Relaxed structures from a DFT study of interstitial O near the interface of Hf0.5Zr0.5O2/SiO2 on Si(001)

They can include metastable forms and reference structures, such as a clean host or a free molecule. Learned potentials proposed many of the starting structures, and made any amorphous part.

A periodic cell (H4Hf17O131Si122Zr16, charge -2), relaxed in r2SCAN:
290
Lattice="10.8885 0 0 0 10.8885 0 1.0861 -0.355 38.0228" pbc="T T T"
O 3.013 2.716 0.333
O 8.437 8.181 0.285
Si 9.583 9.338 0.34
Si 1.732 1.737 0.402
Si 4.126 3.905 0.398
Si 2.096 7.01 0.367
Si 4.195 9.365 0.427
Si 7.371 6.968 0.491
Si 7.584 1.83 0.583
Si 9.295 3.571 0.633
Si 2.931 0.04 1.63
Si 0.352 8.145 1.564
Si 5.779 2.808 1.72
Si 5.736 8.16 1.726
Si 8.549 0.055 1.758
Si 8.433 5.384 1.834
Si 3.083 5.471 1.808
Si 0.203 2.729 1.861
Si 4.367 1.376 3.001
Si 9.889 6.805 3.032
Si 1.632 9.529 3.023
Si 1.62 4.146 3.112
Si 7.105 9.565 3.056
Si 9.866 1.308 3.231
Si 7.037 4.119 3.205
Si 4.426 6.821 3.159
Si 5.706 0.017 4.411
Si 3.008 2.731 4.4
Si 3.006 8.203 4.427
Si 8.482 8.17 4.388
Si 8.444 2.72 4.489
Si 0.287 5.482 4.485
Si 0.338 10.831 4.513
Si 5.728 5.477 4.562
Si 1.68 1.372 5.815
Si 7.06 1.36 5.806
Si 4.328 4.082 5.822
Si 9.808 4.101 5.832
Si 1.653 6.844 5.81
Si 7.133 6.846 5.835
Si 9.811 9.499 5.819
Si 4.364 9.553 5.81
Si 8.436 -0.004 7.143
Si 3.018 0.023 7.197
Si 0.29 2.727 7.17
Si 5.708 2.728 7.162
Si 2.986 5.468 7.165
Si 8.456 5.457 7.204
Si 0.278 8.155 7.188
Si 5.735 8.193 7.176
Si 9.784 1.361 8.51
Si 1.632 4.117 8.528
Si 7.059 4.084 8.531
Si 4.362 6.809 8.526
Si 1.632 9.53 8.53
Si 7.097 9.552 8.54
Si 4.378 1.389 8.557
Si 9.81 6.813 8.572
Si 5.754 0.03 9.9
Si 11.117 -0.023 9.867
Si 8.406 2.706 9.883
Si 3.017 2.786 9.879
Si 5.706 5.443 9.9
Si 11.157 5.441 9.918
Si 3.009 8.179 9.887
Si 8.43 8.179 9.916
Si 1.617 1.382 11.115
Si 9.737 4.083 11.23
Si 4.405 9.543 11.225
Si 7.081 1.363 11.322
Si 4.372 4.108 11.316
Si 1.639 6.821 11.251
Si 7.045 6.816 11.258
Si 9.763 9.538 11.308
Si 3.018 0.085 12.444
Si 11.107 2.655 12.475
Si 3.011 5.516 12.644
Si 8.387 5.454 12.613
Si 11.161 8.168 12.618
Si 8.378 -0.037 12.732
Si 5.73 2.729 12.701
Si 5.725 8.188 12.656
Si 1.572 4.044 13.752
Si 1.713 9.606 13.787
Si 4.327 1.315 13.976
Si 9.823 1.328 13.973
Si 9.775 6.81 13.968
Si 7.055 4.124 14.078
Si 4.294 6.936 14.075
Si 7.039 9.485 14.182
Si 2.662 2.516 15.107
Si 10.978 5.181 15.119
Si 0.593 0.178 15.202
Si 8.761 2.963 15.247
Si 5.875 5.778 15.342
Si 3.318 8.783 15.274
Si 5.14 10.403 15.286
Si 8.271 7.849 15.479
O 1.608 1.382 15.636
O 9.888 4.076 15.721
O 7.093 6.766 15.804
H 0.886 5.814 16.192
O 3.07 3.322 16.452
O 8.199 2.187 16.57
O 11.232 10.249 16.602
H 5.427 -0.055 16.684
O 5.082 5.444 16.724
O 2.528 8.669 16.738
O 8.95 8.141 16.945
Si 1.314 9.373 17.591
O 6.473 3.608 17.842
Si 2.578 3.393 17.998
O 10.022 5.938 17.97
Si 7.836 2.755 18.051
O 1.053 3.995 18.079
Si 5.298 4.685 18.132
Si 9.796 7.53 18.206
O 11.25 8.245 18.247
O 9.207 3.509 18.532
O 2.648 1.92 18.628
O 3.817 4.234 18.654
Si 10.491 4.53 18.659
O 1.98 10.281 18.744
O 7.358 1.585 19.028
O 5.931 5.618 19.28
Si 2.047 0.78 19.6
O 8.981 7.785 19.601
O 11.415 1.266 19.921
O 6.571 10.14 20.018
O 10.735 4.815 20.214
Si 7.455 0.601 20.307
O 9.059 0.314 20.418
Si 6.352 5.276 20.816
O 2.903 0.623 20.944
Si 10.319 1.067 21.074
O 7.799 4.618 21.064
Si 9.173 8.071 21.199
O 5.244 4.239 21.429
Hf 5.929 8.884 21.392
O 6.343 6.765 21.471
O 10.377 9.019 21.494
O 3.205 5.815 21.647
O 7.028 1.246 21.707
Zr 9.705 4.53 21.837
O 4.061 8.292 21.784
O 9.979 2.471 21.879
O 7.85 8.67 22.031
O 9.307 6.67 22.053
O 2.835 3.188 22.187
Si 3.849 4.432 22.198
O 1.486 7.723 22.164
O 10.917 0.317 22.376
Si 2.968 7.247 22.356
O 5.276 10.376 22.633
Hf 3.152 1.101 22.872
Zr 11.513 9.265 23.137
O 11.277 4.849 23.157
Zr 7.573 6.736 23.338
O 2.51 10.011 23.324
Hf 6.503 0.909 23.616
O 4.872 2.048 23.636
O 1.532 1.854 23.731
O 3.783 4.7 23.84
O 6.428 5.123 23.755
O 8.827 4.918 23.918
Hf 10.377 1.581 23.992
O 8.354 2.011 24.009
O 3.305 7.288 24.032
O 5.829 7.725 23.986
Hf 1.827 3.857 24.194
Zr 4.349 9.295 24.208
O 11.432 7.845 24.696
Zr 10.388 6.029 24.806
O 8.714 7.492 24.817
O 10.574 10.655 24.769
Hf 4.992 6.015 24.948
O 6.21 10.174 24.932
Zr 7.451 3.668 24.978
O 3.687 0.385 25.108
O 10.943 3.138 25.269
O 1.365 5.5 25.506
O 6.528 1.717 25.601
O 5.553 4.111 25.817
O 2.666 3.033 25.893
Zr 4.529 2.27 25.965
Hf 2.096 7.347 26.048
O 3.656 8.79 26.104
O 6.658 6.308 26.279
O 3.733 6.08 26.506
O 8.58 9.732 26.557
O 9.731 6.007 26.673
Hf 8.253 7.59 26.835
Hf 10.46 10.467 26.828
Zr 6.746 10.585 26.841
O 1.411 0.803 26.866
O 7.961 3.778 26.874
O 1.182 9.121 26.925
O 9.872 1.506 27.037
Zr 2.934 10.457 27.038
Hf 0.852 2.73 27.186
O 4.737 0.683 27.392
O 6.531 8.73 27.686
Zr 6.407 4.874 27.813
O 4.908 3.329 28.052
O 1.828 6.896 28.087
O 7.295 1.093 28.2
O 9.84 7.902 28.159
O 2.219 3.705 28.314
O 10.323 3.956 28.267
Hf 8.824 2.522 28.429
Zr 3.209 5.472 28.505
O 7.87 6.209 28.571
Hf 9.809 5.858 28.889
O 5.135 6.254 28.883
O 10.503 10.344 28.883
O 2.661 9.726 28.994
Zr 11.586 8.512 29.091
Zr 5.56 1.759 29.19
O 11.663 1.847 29.335
O 7.205 3.496 29.362
Hf 5.827 8.13 29.515
O 5.478 10.403 29.716
O 3.615 1.437 29.796
Hf 2.212 2.897 30.245
O 10.969 6.89 30.202
O 9.158 1.901 30.302
O 2.835 4.987 30.352
Hf 3.697 10.339 30.591
Zr 10.732 0.476 30.667
O 7.243 7.981 30.763
O 9.34 4.697 30.852
O 4.391 8.397 30.871
O 11.511 9.349 30.969
O 5.667 2.579 31.099
Zr 7.723 3.242 31.433
O 11.758 3.745 31.54
O 1.716 0.877 31.696
Si 10.442 4.533 32.033
O 3.277 3.205 32.128
O 9.63 0.01 32.305
O 6.942 4.798 32.347
O 2.177 7.267 32.316
Hf 11.064 7.898 32.33
Si 7.557 8.222 32.341
O 4.203 0.863 32.391
Si 4.675 2.451 32.398
O 7.587 1.602 32.512
Zr 2.436 5.201 32.499
O 4.296 5.899 32.553
O 9.073 7.816 32.552
O 3.024 9.733 32.631
O 11.064 5.841 32.715
O 7.249 9.78 32.695
Si 2.687 0.395 32.939
Hf 4.012 7.781 32.913
Si 8.193 0.203 33.026
O 9.826 3.586 33.234
O 6.388 7.327 33.186
O 5.365 2.828 33.733
Si 6.59 5.677 33.652
O 11.297 8.896 34.061
O 2.387 0.899 34.403
O 8.017 5.795 34.418
O 2.318 5.306 34.488
O 8.165 0.313 34.652
O 5.617 5.011 34.744
Si 10.316 3.494 34.831
O 3.649 7.553 34.861
O 11.825 2.913 35.062
Si 5.333 3.449 35.333
Si 2.322 2.131 35.489
O 9.228 2.543 35.506
O 3.689 2.963 35.518
O 10.194 4.959 35.513
Si 2.607 6.495 35.526
O 9.603 7.554 35.522
Si 11.017 8.35 35.54
Si 9.006 6.068 35.623
Si 7.965 1.545 35.688
O 6.58 2.333 35.692
O 1.267 7.302 35.965
O 10.959 9.417 36.805
O 2.144 1.356 36.93
O 5.464 4.072 36.948
O 2.988 5.858 36.992
O 8.201 5.958 37.045
O 8.193 0.883 37.162
H 5.923 9.592 37.244
H 10.93 3.639 37.357
O 4.19 7.88 37.993

A periodic cell (H4Hf17O131Si122Zr16, charge -2), relaxed in r2SCAN:
290
Lattice="10.8885 0 0 0 10.8885 0 1.0861 -0.355 38.0228" pbc="T T T"
O 2.768 2.713 0.169
Si 3.931 3.864 0.272
O 8.28 8.288 0.278
Si 1.555 1.661 0.436
Si 9.513 9.356 0.448
Si 4.009 9.499 0.362
Si 7.275 7.025 0.474
Si 7.475 1.843 0.609
Si 9.163 3.587 0.653
Si 2.785 5.603 1.424
Si 5.607 2.828 1.649
Si 0.268 8.14 1.588
Si 5.532 8.171 1.608
Si 2.815 0.083 1.707
Si 8.421 0.084 1.79
Si 8.325 5.436 1.827
Si 0.066 2.735 1.868
Si 4.244 1.434 3.017
Si 1.529 4.226 2.972
Si 4.187 6.79 2.965
Si 9.781 6.845 3.034
Si 1.489 9.545 3.038
Si 6.928 9.561 2.992
Si 6.889 4.147 3.141
Si 9.735 1.329 3.253
Si 2.87 2.813 4.349
Si 8.328 8.189 4.348
Si 5.583 0.033 4.383
Si 0.188 5.491 4.431
Si 5.538 5.516 4.446
Si 2.885 8.194 4.363
Si 0.218 -0.03 4.522
Si 8.299 2.755 4.458
Si 1.562 1.425 5.78
Si 6.938 1.378 5.777
Si 4.205 4.124 5.781
Si 9.694 4.127 5.785
Si 1.537 6.857 5.77
Si 6.968 6.859 5.764
Si 9.67 9.517 5.788
Si 4.237 9.554 5.759
Si 2.903 0.049 7.144
Si 8.319 0.022 7.12
Si 5.586 2.756 7.12
Si 11.058 2.759 7.142
Si 2.872 5.499 7.139
Si 8.325 5.487 7.141
Si 5.615 8.215 7.138
Si 11.045 8.173 7.144
Si 4.269 1.405 8.517
Si 9.677 1.384 8.481
Si 1.522 4.143 8.5
Si 6.954 4.105 8.487
Si 4.253 6.835 8.498
Si 9.691 6.831 8.527
Si 1.52 9.553 8.484
Si 6.985 9.568 8.509
Si 11.017 0 9.833
Si 2.914 2.806 9.844
Si 5.65 0.052 9.87
Si 8.306 2.733 9.851
Si 5.609 5.468 9.863
Si 11.049 5.469 9.886
Si 2.905 8.209 9.853
Si 8.329 8.201 9.885
Si 1.522 1.4 11.084
Si 9.646 4.103 11.205
Si 1.542 6.849 11.22
Si 6.952 6.832 11.23
Si 4.31 9.561 11.201
Si 6.989 1.385 11.291
Si 4.28 4.129 11.28
Si 9.67 9.56 11.276
Si 2.926 0.106 12.416
Si 11.027 2.678 12.451
Si 2.927 5.543 12.612
Si 8.3 5.475 12.589
Si 5.643 8.206 12.635
Si 11.075 8.199 12.592
Si 8.297 -0.01 12.705
Si 5.645 2.756 12.67
Si 1.503 4.063 13.73
Si 1.635 9.627 13.773
Si 4.248 1.333 13.938
Si 9.7 6.83 13.938
Si 9.753 1.343 13.952
Si 6.982 4.136 14.06
Si 4.224 6.943 14.06
Si 6.974 9.503 14.16
Si 2.605 2.54 15.085
Si 10.906 5.203 15.087
Si 0.532 0.208 15.195
Si 8.699 2.979 15.228
Si 3.258 8.802 15.241
Si 5.071 10.426 15.249
Si 5.821 5.793 15.331
Si 8.219 7.868 15.466
O 1.538 1.423 15.625
O 9.816 4.104 15.702
O 7.032 6.794 15.787
H 0.811 5.841 16.161
O 3.058 3.327 16.433
H 5.343 -0.027 16.65
O 8.172 2.198 16.567
O 11.196 10.291 16.611
O 5.075 5.447 16.738
O 2.489 8.699 16.718
O 8.911 8.131 16.941
Si 1.286 9.404 17.579
O 6.459 3.591 17.874
Si 2.578 3.399 17.98
O 10.017 5.95 17.989
Si 7.838 2.757 18.054
O 1.051 3.999 18.058
Si 5.297 4.686 18.141
Si 9.78 7.544 18.195
O 11.226 8.271 18.233
O 9.209 3.518 18.525
O 2.654 1.929 18.622
Si 10.495 4.534 18.646
O 3.811 4.239 18.654
O 1.969 10.292 18.746
O 7.401 1.585 19.051
O 5.949 5.61 19.294
Si 2.07 0.788 19.6
O 8.995 7.808 19.611
O 11.448 1.283 19.956
O 6.616 10.145 20.048
O 10.766 4.794 20.206
Si 7.495 0.609 20.333
O 9.098 0.315 20.459
Si 6.406 5.267 20.818
O 2.942 0.628 20.941
Si 10.359 1.068 21.108
O 7.857 4.616 21.076
Si 9.227 8.076 21.204
O 5.304 4.23 21.446
Hf 5.987 8.87 21.404
O 6.405 6.755 21.478
O 10.439 9.01 21.514
O 7.069 1.25 21.738
O 3.263 5.81 21.661
Zr 9.77 4.532 21.843
O 4.116 8.289 21.791
O 10.032 2.469 21.923
O 9.366 6.666 22.049
O 7.908 8.665 22.051
O 2.891 3.187 22.204
Si 3.91 4.429 22.21
O 1.546 7.717 22.194
O 10.961 0.307 22.406
Si 3.031 7.242 22.371
O 5.348 10.355 22.665
Hf 3.212 1.098 22.867
O 11.344 4.858 23.178
Zr 0.685 9.257 23.161
Zr 7.643 6.729 23.334
O 2.573 10.013 23.348
Hf 6.556 0.885 23.647
O 4.928 2.023 23.646
O 1.597 1.847 23.748
O 6.502 5.118 23.761
O 3.849 4.696 23.853
O 8.899 4.916 23.937
Hf 10.445 1.565 24.02
O 8.418 1.981 24.041
O 3.377 7.28 24.044
O 5.899 7.72 23.987
Hf 1.896 3.849 24.205
Zr 4.418 9.284 24.232
O 11.5 7.836 24.73
Zr 10.458 6.02 24.834
O 8.791 7.5 24.813
O 10.652 10.65 24.82
Hf 5.066 6.015 24.947
Zr 7.536 3.648 24.972
O 6.265 10.159 25.001
O 3.755 0.378 25.157
O 11.004 3.133 25.285
O 6.578 1.702 25.623
O 1.42 5.487 25.551
O 5.645 4.1 25.809
O 2.736 3.035 25.902
Zr 4.597 2.257 26.027
Hf 2.163 7.345 26.084
O 3.721 8.768 26.114
O 6.718 6.326 26.297
O 3.812 6.071 26.512
O 8.639 9.746 26.617
O 9.751 6.027 26.704
Hf 8.341 7.61 26.815
O 1.485 0.809 26.91
O 8.068 3.761 26.872
Hf 10.534 10.468 26.887
Zr 6.788 10.631 26.913
O 1.256 9.118 26.976
Zr 3.01 10.448 27.033
O 9.966 1.514 27.11
Hf 0.914 2.73 27.195
O 4.812 0.655 27.464
Zr 6.485 4.784 27.756
O 6.6 8.735 27.791
O 4.985 3.313 28.017
O 1.928 6.894 28.113
O 7.398 1.198 28.163
O 9.917 7.904 28.203
O 2.3 3.646 28.33
O 10.398 4.009 28.314
Hf 8.938 2.54 28.515
Zr 3.272 5.404 28.469
O 7.847 6.284 28.617
O 5.221 6.024 28.912
O 10.615 10.331 28.941
Hf 9.848 5.895 28.955
O 2.816 9.755 29.004
Zr 11.676 8.493 29.168
Zr 5.732 1.863 29.333
O 11.695 1.879 29.387
O 7.308 3.537 29.434
Hf 6.24 7.7 29.442
O 5.779 -0.058 29.917
O 3.749 1.536 29.886
O 11.073 6.853 30.215
Hf 2.28 2.9 30.299
O 2.896 4.959 30.329
O 9.208 1.901 30.395
Hf 3.967 10.414 30.467
O 4.821 8.479 30.623
Zr 10.857 0.478 30.713
O 7.706 7.981 30.669
O 9.45 4.773 30.924
O 11.58 9.348 31.064
O 5.816 2.668 31.301
Zr 7.88 3.285 31.584
O 0.981 3.786 31.625
O 1.852 0.956 31.678
Si 10.566 4.59 32.099
O 3.397 3.292 32.159
O 4.506 5.985 32.249
O 2.365 7.32 32.154
Si 7.844 8.354 32.229
O 9.853 0.145 32.43
O 3.266 9.799 32.375
O 7.44 9.908 32.449
O 7.084 4.843 32.505
Zr 2.615 5.272 32.45
Si 4.775 2.59 32.559
Hf 4.258 7.857 32.593
Hf 11.308 7.938 32.55
O 7.73 1.681 32.741
O 9.323 8.029 32.706
O 4.299 1.031 32.754
O 11.234 5.863 32.832
Si 2.788 0.379 32.901
Si 8.364 0.23 33.041
O 6.635 7.482 32.994
O 9.826 3.582 33.194
Si 6.809 5.937 33.656
O 5.4 3.162 33.925
O 2.119 0.488 34.346
O 3.035 5.251 34.391
O 8.222 6.005 34.426
O 11.812 8.559 34.365
O 4.089 7.71 34.552
O 8.31 0.03 34.664
Si 10.155 3.278 34.812
O 5.679 5.707 34.77
O 11.62 2.565 35.061
Si 4.146 6.187 35.131
O 8.858 2.481 35.335
O 3.542 2.311 35.425
Si 2.051 1.659 35.485
Si 5.143 2.657 35.452
O 6.271 1.481 35.605
O 10.159 4.701 35.556
Si 7.881 1.213 35.669
Si 9.171 5.985 35.701
O 10.104 7.266 35.727
Si 11.475 8.109 35.886
O 1.707 7.185 36.611
O 5.445 3.655 36.699
O 3.929 6.057 36.725
O 11.118 9.331 36.935
O 1.91 1.057 36.985
O 8.226 5.947 37.028
O 8.226 0.793 37.18
H 5.818 9.805 37.264
H 10.801 3.553 37.35
Si 2.92 6.934 37.745
O 3.814 8.315 37.821

A periodic cell (H4Hf17O131Si122Zr16), relaxed in r2SCAN:
290
Lattice="10.8885 0 0 0 10.8885 0 1.0861 -0.355 38.0228" pbc="T T T"
O 2.898 2.724 0.138
O 8.405 8.158 0.239
Si 4.072 3.858 0.265
Si 9.551 9.314 0.305
Si 1.644 1.719 0.425
Si 2.079 7.056 0.357
Si 4.178 9.398 0.423
Si 7.571 1.817 0.582
Si 9.253 3.589 0.623
Si 7.319 6.99 0.559
Si 2.895 0.055 1.625
Si 5.728 2.803 1.647
Si 0.325 8.157 1.55
Si 8.544 0.046 1.742
Si 3.087 5.468 1.713
Si 8.404 5.393 1.846
Si 5.703 8.203 1.753
Si 0.167 2.765 1.868
Si 4.336 1.393 2.981
Si 9.873 6.812 3.025
Si 1.601 9.537 3.014
Si 1.624 4.167 3.076
Si 4.402 6.808 3.129
Si 7.096 9.586 3.062
Si 9.844 1.311 3.22
Si 6.985 4.113 3.17
Si 5.688 0.04 4.396
Si 2.989 2.748 4.384
Si 2.978 8.193 4.399
Si 8.468 8.178 4.383
Si 8.403 2.718 4.46
Si 0.287 5.496 4.462
Si 5.702 5.476 4.543
Si 0.318 10.842 4.506
Si 1.664 1.382 5.799
Si 7.036 1.372 5.8
Si 4.307 4.091 5.814
Si 9.789 4.105 5.79
Si 7.114 6.847 5.814
Si 1.634 6.854 5.803
Si 9.793 9.509 5.813
Si 4.343 9.553 5.776
Si 8.415 0.005 7.131
Si 0.266 2.735 7.145
Si 3.003 0.026 7.173
Si 5.688 2.739 7.154
Si 2.968 5.478 7.154
Si 8.444 5.46 7.178
Si 0.26 8.165 7.179
Si 5.717 8.2 7.151
Si 4.362 1.389 8.539
Si 9.767 1.37 8.494
Si 1.611 4.123 8.508
Si 7.048 4.092 8.514
Si 4.347 6.819 8.51
Si 1.619 9.538 8.515
Si 7.078 9.556 8.522
Si 9.793 6.817 8.554
Si 11.103 -0.014 9.849
Si 5.739 0.033 9.884
Si 8.392 2.714 9.868
Si 2.999 2.79 9.856
Si 11.142 5.448 9.902
Si 5.696 5.453 9.882
Si 2.996 8.187 9.873
Si 8.414 8.184 9.897
Si 1.604 1.389 11.096
Si 9.724 4.092 11.215
Si 1.626 6.827 11.235
Si 7.032 6.824 11.244
Si 4.394 9.546 11.214
Si 7.068 1.367 11.305
Si 4.359 4.112 11.293
Si 9.748 9.544 11.288
Si 3.006 0.092 12.425
Si 11.096 2.661 12.455
Si 3.001 5.52 12.624
Si 8.377 5.466 12.598
Si 5.716 8.19 12.647
Si 11.148 8.176 12.601
Si 8.366 -0.032 12.716
Si 5.716 2.734 12.681
Si 1.562 4.048 13.733
Si 1.703 9.613 13.768
Si 4.316 1.319 13.958
Si 9.816 1.333 13.952
Si 9.767 6.821 13.958
Si 7.046 4.13 14.055
Si 4.285 6.931 14.063
Si 7.031 9.491 14.173
Si 2.652 2.52 15.087
Si 10.971 5.188 15.101
Si 0.586 0.187 15.184
Si 8.757 2.975 15.218
Si 3.307 8.779 15.249
Si 5.872 5.776 15.331
Si 5.125 10.406 15.27
Si 8.263 7.855 15.475
O 1.599 1.39 15.632
O 9.88 4.086 15.71
O 7.085 6.77 15.792
H 0.877 5.816 16.179
O 3.071 3.335 16.43
O 8.194 2.201 16.545
O 11.221 10.248 16.582
H 5.406 -0.052 16.669
O 5.106 5.431 16.729
O 2.51 8.651 16.712
O 8.93 8.129 16.958
Si 1.302 9.362 17.558
O 6.478 3.587 17.892
Si 7.854 2.744 18.033
Si 2.588 3.393 17.973
O 10.027 5.932 17.981
O 1.063 3.991 18.082
Si 5.304 4.672 18.134
Si 9.792 7.523 18.202
O 11.237 8.251 18.247
O 9.219 3.497 18.533
O 2.662 1.913 18.594
Si 10.5 4.519 18.646
O 3.821 4.226 18.652
O 1.98 10.267 18.715
O 7.422 1.544 19
O 5.922 5.603 19.305
Si 2.057 0.77 19.546
O 8.995 7.756 19.625
O 11.434 1.266 19.904
O 6.618 10.112 19.994
O 10.734 4.791 20.216
Si 7.498 0.576 20.278
O 9.094 0.271 20.448
Si 6.352 5.232 20.824
O 2.918 0.602 20.897
Si 10.359 1.041 21.065
O 7.805 4.593 21.093
Si 9.183 8.028 21.218
Hf 5.965 8.837 21.329
O 5.266 4.184 21.459
O 6.333 6.707 21.519
O 10.37 8.987 21.55
O 7.053 1.236 21.674
O 3.239 5.775 21.695
Zr 9.713 4.498 21.823
O 10.005 2.433 21.893
O 4.112 8.26 21.925
O 7.841 8.619 22.035
O 9.321 6.634 22.091
O 2.832 3.159 22.188
Si 3.871 4.38 22.222
O 1.518 7.689 22.187
O 11 0.302 22.363
Si 2.991 7.197 22.408
O 5.37 10.304 22.602
Hf 3.124 1.061 22.808
Zr 11.542 9.24 23.142
O 11.283 4.819 23.169
O 2.544 9.986 23.306
Zr 7.566 6.666 23.355
Hf 6.554 0.877 23.567
O 4.87 1.968 23.606
O 1.565 1.834 23.763
O 6.437 5.039 23.84
O 3.817 4.608 23.882
Hf 10.404 1.565 23.968
O 8.383 1.993 24.023
O 8.836 4.893 23.954
O 3.313 7.21 24.083
O 5.849 7.638 24.081
Hf 1.824 3.842 24.206
Zr 4.402 9.218 24.16
O 11.449 7.842 24.717
Zr 10.404 6.033 24.784
O 8.705 7.481 24.828
O 10.586 10.649 24.78
O 6.219 10.169 24.916
Hf 5.006 5.948 25.012
O 3.682 0.344 25.103
Zr 7.489 3.637 25.052
O 10.955 3.097 25.287
O 1.368 5.483 25.509
O 6.551 1.695 25.576
Zr 4.508 2.228 25.78
O 2.666 3.029 25.944
O 5.561 4.047 25.952
Hf 2.12 7.327 26.064
O 3.675 8.775 26.081
O 6.677 6.285 26.344
O 3.742 6.049 26.559
O 8.588 9.758 26.578
O 9.744 5.996 26.66
Zr 6.785 -0.243 26.805
Hf 8.266 7.595 26.828
Hf 10.492 10.453 26.83
O 1.419 0.797 26.901
O 1.228 9.128 26.924
O 7.964 3.759 26.961
Zr 2.982 10.479 26.965
O 9.891 1.484 27.102
Hf 0.878 2.734 27.192
O 4.678 0.884 27.395
O 6.478 8.789 27.604
Zr 6.45 4.932 27.921
O 1.855 6.875 28.102
O 9.913 7.921 28.101
O 7.247 1.143 28.233
O 10.35 3.933 28.269
O 4.85 3.645 28.441
O 2.199 3.747 28.382
Hf 8.837 2.516 28.454
Zr 3.309 5.462 28.549
O 7.964 6.193 28.602
Hf 9.897 5.868 28.828
O 5.17 6.391 28.916
O 10.552 10.337 28.916
O 2.719 9.712 28.955
Zr 11.656 8.512 29.054
Zr 5.556 1.888 29.243
O 0.844 1.857 29.409
Hf 5.763 8.315 29.448
O 7.227 3.467 29.456
O 5.387 10.46 29.689
O 3.676 1.494 29.941
O 11.014 6.925 30.202
Hf 2.279 2.935 30.275
O 9.185 1.885 30.352
O 2.837 5.063 30.441
O 7.387 8.256 30.436
Hf 3.598 10.354 30.579
Zr 10.828 0.485 30.657
O 9.43 4.678 30.802
O 4.399 8.459 30.944
O 11.701 9.37 30.967
O 5.743 2.558 31.303
Zr 7.827 3.233 31.473
O 1.901 0.841 31.68
O 0.913 3.686 31.66
Si 10.456 4.51 32.025
Si 7.694 8.455 32.004
O 3.347 3.312 32.194
O 7.1 4.962 32.22
O 2.264 7.239 32.325
O 9.137 7.892 32.328
Hf 11.126 7.902 32.251
O 9.826 0.124 32.381
O 7.405 9.984 32.415
Zr 2.325 5.171 32.507
O 4.429 5.891 32.483
Si 4.727 2.585 32.585
O 7.722 1.715 32.726
O 11.097 5.822 32.705
O 3.17 9.789 32.717
O 6.535 7.586 32.828
O 4.23 1.061 32.911
Si 8.357 0.27 33.028
Si 2.715 0.424 33.05
Hf 4.002 7.899 32.991
O 9.719 3.601 33.183
Si 6.673 6.006 33.322
O 5.073 5.901 33.818
O 5.4 3.25 33.904
O 11.247 8.774 34.038
O 1.955 0.701 34.414
O 2.43 5.274 34.473
O 7.535 5.867 34.644
O 8.264 0.106 34.653
Si 10.033 3.43 34.825
O 3.386 7.702 34.869
O 11.536 2.809 35.13
O 3.49 2.507 35.417
O 8.793 2.568 35.375
O 9.876 4.915 35.44
O 9.405 7.523 35.436
Si 1.978 1.89 35.529
Si 5.111 2.791 35.451
Si 2.492 6.506 35.524
Si 10.874 8.235 35.501
O 6.218 1.59 35.644
Si 7.831 1.282 35.673
Si 8.756 6.074 35.674
O 11.908 7.062 35.899
O 5.44 3.826 36.676
O 10.911 9.319 36.739
O 1.9 1.233 37.01
O 2.973 5.913 36.962
O 8.058 5.96 37.13
O 8.211 0.809 37.162
H 5.916 9.624 37.243
H 10.841 3.649 37.321
O 4.186 7.908 37.959
